Calculated properties

Calculations on AgAuCd2 in Fm-3m with r2SCAN+SOC yield an electronic DOS in a window of about ±0.2 eV centered on the Fermi energy of 0.243 states/eV per atom and a Fermi-surface average of vF of 14.69 10⁵ m/s.